According to r2SCAN meta-GGA, ZnMo6S8 (P1) has a volume per atom of 18.4 Å3/atom. At the DFT (PBE) level, BaLiSb (P-6m2) shows a magnetic moment per atom of 0.00 μB/atom. At the r2SCAN meta-GGA level, AgPd2Si (Cmcm) shows a mass density of 9.55 g/cm³, an energy above the lowest-energy combination of other phases of 93 meV/atom, a cohesive energy of the solid of 4.35 eV atom⁻¹ and a D(E_F) of 0.30 per eV per atom. According to r2SCAN meta-GGA, Be3NP (Imma) has a volume per atom of 9.0 Å3/atom. At the r2SCAN meta-GGA level, Li2ZrN2 (P-3m1) (anion: N) shows an energy change on hydrolysis to give NH3 of -2.48 eV per H₂O. According to DFT (PBE), IrSi2Ta5 (I4/mcm) (spin-restricted) has a volume per atom of 16.5 Å3/atom. According to DFT (PBEsol), Cr3IrN (P-4m2) has a mass density of 11.15 g/cm³ and a D(E_F) of 1.08 per eV per atom. Experimentally, TaTe2 (monoclinic, C2/m) has a density of 9.4 g/cm³ (298 K). At the r²SCAN+rVV10 level, TaTe2 (R3m) shows a mass density of 8.76 g/cm³ and a D(E_F) of 0.46 per eV per atom. According to r²SCAN+U, Br2Cl4Cs2Mn (I4/mmm) has a highest magnetic moment on any atom of 3.28 μB, a spontaneous magnetization of 0.00 T and a lowest energy among non-FM spin configurations, referenced to FM of -3 meV per magnetic atom. At the HSEsol level, As2K2Pt (Cmcm) shows a volume per atom of 27.5 Å3/atom. Measurements on CoO (Fm-3m) find a density of 6.43 g/cm³ (cubic). According to HSE06 hybrid DFT, rock-salt CoO (Fm-3m) has a calculated minimum direct band gap of 4.24 eV and a mass density of 6.48 g/cm³. At the r2SCAN meta-GGA level, Cl3KPd (Cmcm) shows a highest magnetic moment on any atom of 1.12 μB, a spontaneous magnetization of 0.00 T and a lowest energy among non-FM spin configurations, referenced to FM of -145 meV per magnetic atom. At the r²SCAN+U level, CoKO4V (Cc) shows a highest magnetic moment on any atom of 2.46 μB, a spontaneous magnetization of 0.00 T and a lowest energy among non-FM spin configurations, referenced to FM of -7 meV per magnetic atom. According to r2SCAN meta-GGA, B6EuTa2 (Immm) has a mass density of 9.59 g/cm³, an energy above the lowest-energy combination of other phases of 107 meV/atom, a cohesive energy of the solid of 6.72 eV atom⁻¹ and a D(E_F) of 0.18 per eV per atom. At the r2SCAN meta-GGA level, F4LiSr2 (P-3m1) shows a ΔH_f of -3.59 eV atom⁻¹. According to r²SCAN+rVV10, C28P2OCl6 (P3) (no spin) has a volume per atom of 13.4 Å3/atom.